Relaxed structures from a DFT study of Mg on Ga's site at the Ga core of the 30° Shockley partial in GaP (F-43m)

They can include metastable forms and reference structures, such as a clean host or a free molecule. Learned potentials proposed many of the starting structures, and made any amorphous part.

The defect in the dipole's cell (Ga287MgP288, net moment 1 μB), relaxed in r2SCAN:
576
Lattice="20.6184 -18.908 0.9328 19.5518 18.908 -0.8187 0 0 15.4207" pbc="T T T"
P 12.016 9.038 -0.342
Ga 27.622 9.845 -0.271
P 16.533 5.893 -0.174
Ga 25.438 6.686 -0.187
P 18.74 9.035 -0.157
P 25.412 9.039 -0.196
Ga 14.26 9.816 -0.226
P 14.285 12.183 -0.205
P 21.07 2.743 -0.056
Ga 16.588 3.534 -0.107
Ga 23.282 3.534 -0.076
P 23.224 5.891 -0.135
Ga 18.761 6.675 -0.14
Ga 20.967 9.82 -0.149
P 20.974 12.18 -0.121
Ga 16.527 12.968 -0.131
Ga 23.197 12.971 -0.145
P 16.588 15.331 -0.051
P 23.231 15.329 -0.075
Ga 18.835 16.132 -0.025
P 12.407 -0.421 0.099
Ga 14.575 0.382 0.052
Ga 21.183 0.386 0.063
Ga 12.457 -2.78 0.264
Ga 25.829 -2.763 0.252
P 28.17 -6.68 0.396
P 30.441 -3.457 0.414
Ga 10.312 -6.009 0.451
Ga 30.408 -5.849 0.489
P 10.309 -3.699 0.455
P 8.072 -6.726 0.575
Ga 5.892 -2.763 0.695
Ga 32.749 -2.766 0.775
P 5.973 -0.396 0.856
Ga 3.81 0.406 0.921
Mg 30.894 0.59 1.019
P 33.068 -0.448 1.053
P 39.637 -0.408 1.057
Ga 37.436 0.395 1.108
P 4.066 2.765 1.151
Ga 6.338 3.526 1.224
P 6.388 5.895 1.32
Ga 33.189 3.649 1.388
P 33.224 5.986 1.452
Ga 8.643 6.648 1.497
P 10.976 2.687 1.623
P 30.991 2.949 1.582
Ga 28.761 6.737 1.622
P 28.746 9.08 1.637
Ga 10.893 9.844 1.561
Ga 13.2 3.517 1.73
P 13.16 5.884 1.659
P 26.559 5.913 1.734
Ga 15.396 6.67 1.739
P 15.385 9.035 1.715
Ga 24.298 9.818 1.74
P 17.722 2.745 1.843
Ga 26.601 3.557 1.78
P 19.883 5.888 1.797
Ga 22.104 6.674 1.79
P 22.078 9.031 1.775
Ga 17.621 9.818 1.767
P 17.638 12.181 1.796
P 24.294 12.171 1.767
Ga 19.87 12.97 1.816
P 9.148 -0.591 1.853
P 24.404 2.747 1.857
Ga 19.942 3.53 1.858
P 19.922 15.331 1.893
Ga 22.154 16.133 1.877
P 15.643 -0.4 2.023
P 22.331 -0.404 1.995
P 28.93 -0.411 2.031
Ga 11.24 0.349 1.994
Ga 17.851 0.389 1.991
Ga 24.54 0.389 1.978
P 18.016 -16.143 2.102
Ga 20.242 -15.346 2.078
P 20.237 -3.542 2.11
Ga 15.766 -2.756 2.127
Ga 22.459 -2.762 2.12
P 20.3 -12.985 2.156
Ga 15.885 -12.158 2.203
Ga 22.533 -12.202 2.171
P 15.877 -9.809 2.233
P 22.55 -9.84 2.201
Ga 24.786 -9.065 2.248
Ga 18.098 -9.033 2.196
P 18.071 -6.678 2.182
P 24.774 -6.702 2.225
Ga 20.294 -5.9 2.172
P 13.56 -3.551 2.203
P 26.969 -3.563 2.215
Ga 13.608 -5.907 2.253
Ga 27.008 -5.922 2.297
Ga 29.193 -2.734 2.261
P 29.279 -9.876 2.394
Ga 11.42 -9.061 2.361
P 11.403 -6.717 2.389
Ga 9.178 -2.846 2.355
P 31.529 -6.68 2.451
Ga 6.956 -5.95 2.517
Ga 33.783 -5.934 2.649
P 6.971 -3.609 2.577
P 33.834 -3.57 2.726
Ga 36.091 -2.775 2.812
Ga 7.241 0.375 2.763
P 2.741 -0.406 2.851
Ga 0.546 0.4 2.903
P 36.275 -0.405 3.01
Ga 34.082 0.431 3.013
P 7.485 2.719 3.158
P 34.245 2.788 3.286
Ga 32.103 6.724 3.403
Ga 9.768 3.436 3.472
Ga 29.863 3.651 3.503
P 9.773 5.83 3.459
P 29.871 5.986 3.542
P 12.015 9.035 3.515
Ga 12.01 6.653 3.561
Ga 14.257 9.817 3.632
Ga 27.631 9.842 3.579
P 14.35 2.735 3.699
P 27.703 2.779 3.722
P 16.527 5.885 3.682
P 23.227 5.892 3.717
Ga 18.758 6.67 3.716
Ga 25.44 6.689 3.666
P 18.74 9.031 3.697
P 25.416 9.043 3.657
Ga 20.968 9.818 3.706
P 14.279 12.187 3.655
P 20.978 12.179 3.734
Ga 16.521 12.968 3.723
Ga 23.204 12.971 3.709
P 21.073 2.743 3.795
Ga 16.583 3.524 3.75
Ga 23.282 3.535 3.775
P 16.573 15.333 3.802
P 23.25 15.333 3.781
Ga 18.816 16.131 3.829
P 19.002 -0.403 3.912
P 25.629 -0.407 3.948
Ga 14.481 0.382 3.932
Ga 21.204 0.386 3.904
Ga 27.807 0.426 3.875
P 21.336 -16.14 4
Ga 16.918 -15.338 4.043
Ga 23.579 -15.347 4.016
P 16.899 -3.548 4.05
Ga 19.111 -2.76 4.027
P 12.253 -0.419 4.021
P 16.966 -12.976 4.118
P 23.643 -12.985 4.102
Ga 19.192 -12.192 4.091
P 19.202 -9.831 4.121
Ga 21.431 -9.05 4.125
P 21.413 -6.689 4.109
Ga 16.952 -5.904 4.111
Ga 23.644 -5.913 4.138
P 23.592 -3.551 4.071
Ga 12.437 -2.77 4.13
Ga 25.823 -2.766 4.107
Ga 25.888 -12.211 4.169
P 25.913 -9.842 4.19
Ga 14.76 -9.046 4.173
P 14.737 -6.694 4.163
P 12.546 -9.845 4.255
Ga 28.158 -9.065 4.297
P 28.163 -6.686 4.252
Ga 10.271 -5.91 4.319
Ga 30.403 -5.868 4.346
P 10.232 -3.541 4.337
P 30.41 -3.478 4.26
P 8.065 -6.719 4.428
Ga 5.928 -2.788 4.544
Ga 32.684 -2.77 4.636
P 6.119 -0.421 4.692
Ga 3.905 0.397 4.77
P 32.938 -0.397 4.945
P 39.566 -0.406 4.911
Ga 37.366 0.404 4.961
P 4.082 2.761 5.003
Ga 6.344 3.534 5.069
P 6.391 5.9 5.171
Ga 33.208 3.623 5.254
P 33.206 5.962 5.319
Ga 8.644 6.652 5.349
Ga 30.948 0.637 5.396
Ga 10.893 9.846 5.418
P 10.94 2.666 5.495
P 30.974 2.921 5.452
P 13.149 5.868 5.518
Ga 28.754 6.736 5.483
P 28.745 9.076 5.491
Ga 13.19 3.496 5.593
Ga 26.586 3.562 5.644
P 26.552 5.915 5.591
Ga 15.39 6.66 5.594
Ga 22.107 6.671 5.644
P 15.382 9.027 5.568
P 22.079 9.028 5.63
Ga 17.618 9.813 5.62
Ga 24.298 9.812 5.595
P 17.637 12.177 5.645
P 24.291 12.165 5.625
P 17.731 2.744 5.694
P 24.392 2.746 5.713
Ga 19.95 3.529 5.711
P 19.886 5.887 5.65
Ga 19.869 12.967 5.666
P 19.919 15.329 5.737
Ga 22.147 16.135 5.721
P 15.685 -0.408 5.83
Ga 17.883 0.389 5.819
Ga 24.496 0.389 5.843
Ga 20.228 -15.342 5.934
P 22.301 -0.409 5.856
P 28.96 -0.394 5.854
P 17.996 -16.139 5.96
P 20.293 -12.981 6.012
Ga 22.527 -12.194 6.027
P 18.067 -6.686 6.041
Ga 20.289 -5.906 6.03
P 13.582 -3.571 6.033
P 20.231 -3.548 5.969
Ga 15.783 -2.765 5.97
Ga 22.451 -2.766 5.978
Ga 11.175 0.35 6.011
Ga 15.874 -12.175 6.062
P 15.87 -9.823 6.093
P 22.549 -9.832 6.057
Ga 24.787 -9.056 6.106
Ga 18.092 -9.043 6.054
P 24.78 -6.69 6.082
Ga 13.621 -5.925 6.095
P 26.982 -3.536 6.075
Ga 29.228 -2.754 6.14
P 29.28 -9.873 6.25
Ga 11.424 -9.083 6.189
P 11.416 -6.743 6.19
Ga 27.018 -5.907 6.155
P 31.527 -6.678 6.31
Ga 6.955 -5.968 6.378
Ga 9.165 -2.893 6.366
Ga 33.775 -5.913 6.503
P 6.953 -3.625 6.458
P 33.811 -3.538 6.585
Ga 36.079 -2.773 6.666
P 2.732 -0.402 6.659
Ga 0.538 0.404 6.715
Ga 7.076 0.4 6.702
P 36.227 -0.401 6.871
Ga 34.027 0.437 6.982
P 7.461 2.733 7.017
P 9.157 -0.601 7.052
P 34.231 2.793 7.173
Ga 9.759 3.453 7.342
P 9.766 5.84 7.316
Ga 32.094 6.73 7.273
Ga 29.854 3.634 7.433
P 29.868 5.975 7.393
Ga 12.009 6.656 7.417
P 12.015 9.038 7.37
Ga 27.623 9.831 7.433
P 16.535 5.891 7.535
Ga 25.436 6.682 7.528
P 25.411 9.034 7.514
Ga 14.258 9.819 7.481
P 14.282 12.19 7.499
P 14.375 2.737 7.552
P 27.69 2.778 7.574
Ga 16.598 3.534 7.601
Ga 23.283 3.533 7.639
P 23.223 5.89 7.575
Ga 18.764 6.673 7.57
P 18.74 9.032 7.551
Ga 20.967 9.816 7.56
P 20.97 12.175 7.587
Ga 16.526 12.968 7.572
Ga 23.192 12.961 7.564
P 16.583 15.331 7.644
P 23.214 15.319 7.632
Ga 27.805 0.431 7.746
P 21.072 2.741 7.655
Ga 18.827 16.132 7.677
P 21.335 -16.139 7.846
P 12.473 -0.448 7.822
P 18.982 -0.402 7.777
P 25.625 -0.405 7.776
Ga 14.628 0.39 7.755
Ga 21.189 0.384 7.772
Ga 16.909 -15.338 7.907
Ga 23.579 -15.344 7.863
Ga 19.187 -12.193 7.949
P 23.59 -3.55 7.926
P 16.893 -3.547 7.909
Ga 19.106 -2.759 7.885
P 16.96 -12.978 7.978
P 23.642 -12.983 7.952
Ga 25.889 -12.213 8.024
P 19.201 -9.832 7.978
P 25.914 -9.842 8.046
Ga 21.43 -9.05 7.982
Ga 14.753 -9.047 8.032
P 14.731 -6.694 8.023
P 21.413 -6.69 7.965
Ga 16.947 -5.904 7.969
Ga 23.644 -5.911 7.995
Ga 12.496 -2.812 7.975
Ga 25.817 -2.762 7.968
P 12.533 -9.83 8.115
P 28.165 -6.68 8.11
P 30.423 -3.469 8.135
Ga 28.158 -9.061 8.152
Ga 10.321 -6.06 8.155
Ga 30.405 -5.86 8.206
P 10.349 -3.748 8.159
P 8.072 -6.738 8.28
Ga 5.869 -2.789 8.4
Ga 32.695 -2.708 8.519
P 5.908 -0.415 8.55
Ga 3.762 0.422 8.632
P 39.607 -0.405 8.747
Ga 37.408 0.401 8.791
P 32.846 -0.35 8.885
P 4.061 2.772 8.861
Ga 6.337 3.533 8.937
P 6.387 5.899 9.032
Ga 33.164 3.615 9.142
P 33.202 5.959 9.181
Ga 8.641 6.655 9.21
P 9.216 -0.607 9.325
P 10.988 2.693 9.327
P 30.951 2.894 9.333
Ga 28.752 6.745 9.334
P 28.743 9.084 9.344
Ga 10.895 9.849 9.274
Ga 13.216 3.522 9.441
P 13.164 5.887 9.368
P 26.556 5.909 9.449
Ga 15.401 6.671 9.446
P 15.387 9.034 9.419
Ga 26.603 3.551 9.525
P 19.886 5.89 9.507
Ga 22.106 6.675 9.502
P 22.08 9.032 9.485
Ga 17.622 9.817 9.475
Ga 24.3 9.819 9.451
P 17.638 12.179 9.5
P 24.297 12.173 9.475
Ga 19.87 12.968 9.523
P 17.729 2.746 9.554
P 24.402 2.747 9.574
Ga 19.948 3.532 9.57
P 19.918 15.329 9.594
Ga 22.146 16.131 9.585
P 15.673 -0.403 9.727
P 22.321 -0.406 9.712
P 28.881 -0.395 9.67
Ga 11.314 0.365 9.676
Ga 17.874 0.391 9.7
Ga 24.526 0.39 9.7
P 18.005 -16.141 9.81
Ga 20.234 -15.343 9.786
P 20.235 -3.545 9.824
Ga 15.784 -2.761 9.836
Ga 22.456 -2.763 9.836
P 20.295 -12.982 9.866
Ga 15.869 -12.176 9.923
Ga 22.529 -12.198 9.883
P 15.87 -9.823 9.949
P 22.549 -9.835 9.913
Ga 18.091 -9.042 9.909
P 18.069 -6.685 9.896
P 24.776 -6.693 9.938
Ga 20.291 -5.903 9.885
P 13.583 -3.567 9.916
P 26.97 -3.543 9.932
Ga 24.786 -9.057 9.962
Ga 13.619 -5.923 9.962
Ga 27.012 -5.908 10.012
Ga 9.198 -2.894 10.013
Ga 29.199 -2.724 9.985
Ga 30.936 0.634 9.953
P 29.28 -9.87 10.105
Ga 11.424 -9.078 10.073
P 11.415 -6.737 10.095
P 31.534 -6.675 10.164
Ga 6.961 -5.952 10.221
P 6.976 -3.604 10.275
Ga 33.786 -5.919 10.351
P 33.841 -3.552 10.423
Ga 7.214 0.378 10.365
Ga 36.108 -2.78 10.517
P 2.721 -0.409 10.552
Ga 0.536 0.405 10.592
P 36.335 -0.418 10.707
Ga 34.149 0.373 10.782
P 7.506 2.703 10.851
P 34.252 2.758 11.015
Ga 32.1 6.734 11.132
Ga 9.79 3.442 11.187
P 9.776 5.834 11.164
P 12.017 9.037 11.225
Ga 29.887 3.71 11.28
P 29.861 6.03 11.254
Ga 12.014 6.656 11.271
Ga 14.261 9.815 11.335
Ga 27.627 9.855 11.285
P 14.36 2.742 11.409
P 27.733 2.767 11.441
P 16.531 5.891 11.392
P 23.227 5.894 11.43
Ga 18.761 6.674 11.426
Ga 25.441 6.69 11.381
P 18.741 9.035 11.407
P 25.416 9.046 11.369
Ga 20.969 9.822 11.416
P 14.286 12.181 11.351
P 20.98 12.184 11.443
Ga 16.527 12.963 11.431
Ga 23.206 12.975 11.419
P 21.075 2.745 11.51
Ga 16.59 3.53 11.46
Ga 23.285 3.536 11.494
P 16.588 15.325 11.506
P 23.254 15.337 11.484
Ga 18.827 16.128 11.537
P 19.001 -0.401 11.632
Ga 14.505 0.388 11.62
Ga 21.204 0.388 11.625
Ga 27.82 0.393 11.625
P 21.335 -16.137 11.704
Ga 23.578 -15.342 11.727
Ga 19.112 -2.758 11.742
P 12.289 -0.42 11.684
P 25.626 -0.403 11.66
Ga 16.91 -15.341 11.757
P 16.965 -12.979 11.832
P 23.644 -12.981 11.812
Ga 19.19 -12.192 11.803
P 19.202 -9.83 11.834
Ga 21.43 -9.048 11.837
P 21.413 -6.688 11.822
Ga 16.953 -5.902 11.824
P 16.901 -3.546 11.767
P 23.592 -3.549 11.785
Ga 12.446 -2.774 11.827
Ga 25.82 -2.759 11.829
Ga 25.889 -12.207 11.883
P 25.918 -9.837 11.901
Ga 14.761 -9.042 11.888
P 14.739 -6.691 11.881
Ga 23.644 -5.91 11.852
P 12.548 -9.836 11.975
Ga 28.162 -9.055 12.008
P 28.173 -6.672 11.963
Ga 10.275 -5.91 12.007
P 10.241 -3.542 12.008
P 30.442 -3.446 11.972
P 8.065 -6.707 12.135
Ga 30.413 -5.842 12.055
Ga 5.934 -2.781 12.252
P 6.144 -0.415 12.348
Ga 32.74 -2.741 12.356
Ga 3.918 0.394 12.45
Ga 31.036 0.641 12.452
P 39.615 -0.412 12.613
P 33.09 -0.415 12.731
Ga 37.436 0.405 12.654
P 4.088 2.758 12.706
Ga 6.356 3.516 12.78
P 6.397 5.889 12.875
Ga 33.201 3.617 12.974
P 33.216 5.963 13.034
Ga 8.648 6.649 13.06
Ga 10.894 9.85 13.126
P 10.961 2.687 13.192
P 30.998 2.892 13.159
P 13.158 5.879 13.227
Ga 28.742 6.773 13.19
P 28.738 9.106 13.2
Ga 13.198 3.51 13.303
P 26.556 5.912 13.302
Ga 15.395 6.669 13.304
P 15.386 9.033 13.277
P 22.079 9.032 13.341
Ga 17.621 9.818 13.332
Ga 24.299 9.819 13.306
P 24.294 12.172 13.335
P 17.728 2.747 13.408
P 24.403 2.75 13.427
Ga 19.947 3.532 13.423
Ga 26.608 3.55 13.357
P 19.886 5.89 13.362
Ga 22.107 6.675 13.356
P 17.64 12.181 13.359
Ga 19.872 12.972 13.379
P 19.927 15.333 13.45
Ga 22.159 16.137 13.434
P 15.665 -0.4 13.546
Ga 17.868 0.391 13.534
Ga 20.237 -15.339 13.643
P 22.307 -0.405 13.574
P 29.107 -0.327 13.551
Ga 11.153 0.355 13.615
Ga 24.506 0.392 13.559
P 18.012 -16.137 13.664
P 20.3 -12.978 13.721
Ga 22.532 -12.191 13.739
Ga 20.29 -5.902 13.742
P 20.231 -3.544 13.684
Ga 15.771 -2.757 13.68
Ga 22.452 -2.763 13.692
Ga 15.877 -12.169 13.776
P 15.873 -9.817 13.807
P 22.555 -9.828 13.767
Ga 18.094 -9.038 13.766
Ga 24.793 -9.05 13.817
P 18.067 -6.681 13.755
P 24.789 -6.683 13.792
Ga 13.613 -5.909 13.806
P 13.568 -3.555 13.75
P 27.006 -3.519 13.782
Ga 29.248 -2.685 13.835
Ga 11.419 -9.056 13.901
P 11.405 -6.714 13.903
Ga 27.028 -5.89 13.864
P 29.282 -9.874 13.957
P 31.532 -6.674 14.016
Ga 9.171 -2.848 14.025
Ga 6.957 -5.951 14.092
Ga 33.791 -5.938 14.206
P 6.963 -3.61 14.163
P 33.853 -3.581 14.276
Ga 36.111 -2.779 14.376
P 2.766 -0.401 14.365
Ga 0.565 0.402 14.431
Ga 7.136 0.385 14.379
P 9.215 -0.581 14.489
P 36.374 -0.419 14.568
Ga 34.206 0.4 14.646
P 7.47 2.725 14.726
P 34.268 2.775 14.87
Ga 9.764 3.442 15.049
P 9.77 5.834 15.024
Ga 32.097 6.753 14.973
Ga 29.892 3.68 15.108
P 29.867 6.012 15.082
Ga 12.009 6.657 15.126
P 14.367 2.737 15.264
P 27.727 2.775 15.286
P 18.971 -0.398 15.491
P 25.658 -0.404 15.481
Ga 27.854 0.407 15.46
P 21.343 -16.139 15.555
Ga 16.924 -15.335 15.614
Ga 23.588 -15.35 15.574
P 16.884 -3.538 15.621
P 23.598 -3.547 15.634
Ga 19.099 -2.755 15.596
P 16.975 -12.974 15.686
P 23.648 -12.986 15.66
Ga 19.197 -12.189 15.658
Ga 25.895 -12.219 15.73
P 19.208 -9.829 15.688
Ga 14.753 -9.032 15.741
Ga 21.435 -9.047 15.691
P 14.725 -6.678 15.735
P 21.418 -6.687 15.674
Ga 16.943 -5.895 15.679
Ga 23.648 -5.909 15.703
P 12.532 -9.807 15.823
P 25.919 -9.846 15.753
Ga 28.162 -9.062 15.86
